Q: What does PBEsol give for an ordered alloy with Ti substituting for 1 of 16 Si atoms in silicon [Fd-3m] (electrically neutral F-43m cell of Si15Ti, tensile test along [111], fully relaxed apart from the imposed strain) (remark: not checked against measurements; earlier instabilities weren't tested)?
A: The ideal tensile strength (first peak of the true stress) is 16.6 GPa, the engineering tensile strain at the peak stress is 18.6 % and the change in the ideal tensile strength from the pure host's is -17.8 %.

Task: estimate the PBEsol result for the fcc Cu Σ5(210)[001] symmetric tilt grain boundary with substitutional Bi (Bi boundary coverage Γ = 1/(0.14 nm²), extension normal to the boundary at 0 K with the in-plane lattice clamped, bicrystal with 30 sites, least width 3.6 Å and 12 Å between adjacent boundaries) (remark: not checked against measurements; usually a few % past an instability).
Answer: ideal tensile strength (the highest normal stress) 12.2 GPa

Q: What does r2SCAN give for WSi2 [I4/mmm] (C11b structure, in tension along [101], other stresses relaxed) (remark: this method missed its lab check; in r2SCAN an instability sets in before the peak)?
A: The ideal tensile strength (first peak of the true stress) is 39.1 GPa and the ratio of the ideal strength to the Young's modulus is 0.073.

Q: What does r2SCAN give for aluminum [Fm-3m] (uniaxial tension along [111] superimposed on a constant hydrostatic tensile stress of 2 GPa, other stress components relaxed, stress and strain relative to the hydrostatic state) (remark: not checked against measurements; in r2SCAN an instability sets in before the peak)?
A: The ideal tensile strength (first peak of the true stress) is 10.5 GPa and the engineering tensile strain at the peak stress is 22.5 %.

Task: estimate the r2SCAN result for titanium nitride [Fm-3m] (relaxed [111] tensile loading at a fixed hydrostatic pressure of 4 GPa, with the pressurized crystal as the stress and strain reference) (remark: not checked against measurements; in r2SCAN an instability sets in before the peak).
Answer: ideal tensile strength (first peak of the true stress) 117.9 GPa and engineering tensile strain at the peak stress 42.5 %

Task: estimate the r2SCAN result for iridium [Fm-3m] (uniaxial tension along [111] superimposed on a constant hydrostatic tensile stress of 2 GPa, other stress components relaxed, stress and strain relative to the hydrostatic state) (remark: not checked against measurements; in r2SCAN an instability sets in before the peak).
Answer: ideal tensile strength (first peak of the true stress) 48.6 GPa and engineering tensile strain at the peak stress 17.5 %

Q: What does HSE06 on r2SCAN geometries give for magnesium oxide [Fm-3m] (under uniaxial tension along [100], all other stress components relaxed) (remark: the same calculation in r2SCAN missed its lab check; in r2SCAN an instability sets in before the peak)?
A: The ideal tensile strength (estimated at r2SCAN's peak strain) is 16.3 GPa.

Task: estimate the r2SCAN result for Al3Sc [Pm-3m] (L12 structure, in tension along [111], other stresses relaxed) (remark: this method missed its lab check).
Answer: ideal tensile strength (first peak of the true stress) 16.2 GPa and ratio of the ideal strength to the Young's modulus 0.081

Q: What does PBEsol give for Al2O3 [R-3c] (corundum-type structure, in tension along [10-1-1], other stresses relaxed) (remark: the same calculation in r2SCAN missed its lab check)?
A: The ideal tensile strength (first peak of the true stress) is 20.0 GPa.

Task: estimate the RPBE result for gallium arsenide [F-43m] (under uniaxial tension along [221], all other stress components relaxed) (remark: the same calculation in r2SCAN missed its lab check).
Answer: ideal tensile strength (first peak of the true stress) 9.74 GPa

Task: estimate the r2SCAN result for Ru [P63/mmc] (under a constant hydrostatic tension of 2 GPa, in tension along [0001], other stresses relaxed, stress and strain counted from the hydrostatic state) (remark: not checked against measurements; in r2SCAN an instability sets in before the peak).
Answer: ideal tensile strength (first peak of the true stress) 51.7 GPa and engineering tensile strain at the peak stress 17.5 %

Task: estimate the r2SCAN result for platinum dialuminide [Fm-3m] (C1 (fluorite) structure, fully relaxed tensile deformation in the [111] direction) (remark: this method missed its lab check; in r2SCAN an instability sets in before the peak).
Answer: ideal tensile strength (first peak of the true stress) 18.6 GPa and ratio of the ideal strength to the Young's modulus 0.138

Q: What does PBEsol give for an ordered alloy with As substituting for 1 of 8 N atoms in aluminum nitride [P6_3mc] (wurtzite, charge-neutral Al8N7As supercell, space group P3m1, uniaxial tension along [0001], other stress components relaxed) (remark: not checked against measurements; earlier instabilities weren't tested; the crystal gives way abruptly)?
A: The ideal tensile strength (first peak of the true stress) is 27.2 GPa and the engineering tensile strain at the peak stress is 12.2 %.

Q: What does PBEsol give for tantalum trialuminide [I4/mmm] (D022 structure, in tension along [001], other stresses relaxed) (remark: the same calculation in r2SCAN missed its lab check; in r2SCAN an instability sets in before the peak)?
A: The ideal tensile strength (first peak of the true stress) is 31.6 GPa.

Task: estimate the r2SCAN result for aluminum arsenide [F-43m] (under uniaxial tension along [110], all other stress components relaxed) (remark: this method missed its lab check).
Answer: ideal tensile strength (first peak of the true stress) 15.7 GPa and ratio of the ideal strength to the Young's modulus 0.133

Q: What does RPBE give for TaN [P-6m2] (WC-type structure, under a constant hydrostatic tension of 2 GPa, in tension along [2-1-10], other stresses relaxed, stress and strain counted from the hydrostatic state) (remark: not checked against measurements)?
A: The ideal tensile strength (first peak of the true stress) is 57.9 GPa and the engineering tensile strain at the peak stress is 25 %.

Task: estimate the RPBE result for barium titanate [P4mm] (tetragonal perovskite structure, in tension along [110], other stresses relaxed) (remark: the same calculation in r2SCAN missed its lab check; in r2SCAN the structure is unstable, or nearly so, even before it's strained; another distortion may set in much earlier; earlier instabilities weren't tested).
Answer: ideal tensile strength (first peak of the true stress) 41.7 GPa

Q: What does r2SCAN give for titanium disilicide [Fddd] (C54 phase, b < a < c, uniaxial tension along [110], all other stress components relaxed) (remark: this method missed its lab check)?
A: The ideal tensile strength (first peak of the true stress) is 23.0 GPa and the ratio of the ideal strength to the Young's modulus is 0.078.

Q: What does PBEsol give for zinc oxide [P6_3mc] (B4 structure, tensile axis ∥ [10-10], uniaxial stress state) (remark: the same calculation in r2SCAN missed its lab check)?
A: The ideal tensile strength (first peak of the true stress) is 18.4 GPa.

Task: estimate the r2SCAN result for lanthanum oxide [P-3m1] (A-type structure, in tension along [10-10], other stresses relaxed) (remark: this method missed its lab check).
Answer: ideal tensile strength (first peak of the true stress) 11.9 GPa and ratio of the ideal strength to the Young's modulus 0.140

Task: estimate the RPBE result for lithium niobate [R3c] (LiNbO3 structure, under uniaxial tensile stress along [2-1-10]) (remark: the same calculation in r2SCAN missed its lab check).
Answer: ideal tensile strength (first peak of the true stress) 4.96 GPa

Task: estimate the PBEsol result for an ordered alloy with Si substituting for 1 of 8 Ge atoms in germanium [Fd-3m] (electrically neutral P-43m cell of Ge7Si, tensile test along [111], fully relaxed apart from the imposed strain) (remark: not checked against measurements; earlier instabilities weren't tested).
Answer: ideal tensile strength (first peak of the true stress) 14.4 GPa, engineering tensile strain at the peak stress 17.5 % and change in the ideal tensile strength from the pure host's 5.9 %

Task: estimate the RPBE result for molybdenum [Im-3m] (under uniaxial tension along [110], all other stress components relaxed) (remark: the same calculation in r2SCAN missed its lab check; in r2SCAN an instability sets in before the peak).
Answer: ideal tensile strength (first peak of the true stress) 39.4 GPa

Task: estimate the PBEsol result for indium [I4/mmm] (body-centred tetragonal structure, in tension along [001], other stresses relaxed) (remark: the same calculation in r2SCAN missed its lab check; in r2SCAN the structure is unstable, or nearly so, even before it's strained; earlier instabilities weren't tested).
Answer: ideal tensile strength (first peak of the true stress) 5.67 GPa

Task: estimate the r2SCAN result for indium antimonide [F-43m] (under uniaxial tension along [111], all other stress components relaxed) (remark: this method missed its lab check).
Answer: ideal tensile strength (first peak of the true stress) 8.05 GPa and ratio of the ideal strength to the Young's modulus 0.114

Q: What does RPBE give for HfO2 [P21/c] (baddeleyite structure, axes a < b < c, β = 100°, in tension along [10-1], other stresses relaxed) (remark: the same calculation in r2SCAN missed its lab check; the functionals may not fail in the same way; the crystal gives way abruptly)?
A: The ideal tensile strength (first peak of the true stress) is 8.95 GPa.

Q: What does RPBE give for niobium [Im-3m] (under uniaxial tension along [110], all other stress components relaxed) (remark: the same calculation in r2SCAN missed its lab check; in r2SCAN an instability sets in before the peak)?
A: The ideal tensile strength (first peak of the true stress) is 26.2 GPa.

Task: estimate the r2SCAN result for silicon carbide [F-43m] (under uniaxial tension along [100], all other stress components relaxed) (remark: this method missed its lab check).
Answer: ideal tensile strength (first peak of the true stress) 98.4 GPa and ratio of the ideal strength to the Young's modulus 0.282

Task: estimate the HSE06 on r2SCAN geometries result for cadmium telluride [F-43m] (under uniaxial tension along [111], all other stress components relaxed) (remark: the same calculation in r2SCAN missed its lab check).
Answer: ideal tensile strength (estimated at r2SCAN's peak strain) 6.23 GPa

Task: estimate the optB88-vdW result for boron nitride [P6_3/mmc] (layered hexagonal structure, in tension along [0001], other stresses relaxed) (remark: the same calculation in r2SCAN+rVV10 missed its lab check).
Answer: ideal tensile strength (first peak of the true stress) 2.26 GPa

Q: What does PBEsol give for silver [Fm-3m] (under uniaxial tension along [110], all other stress components relaxed) (remark: the same calculation in r2SCAN missed its lab check)?
A: The ideal tensile strength (first peak of the true stress) is 3.23 GPa.

Task: estimate the PBEsol result for indium phosphide [F-43m] (under uniaxial tension along [221], all other stress components relaxed) (remark: the same calculation in r2SCAN missed its lab check).
Answer: ideal tensile strength (first peak of the true stress) 11.8 GPa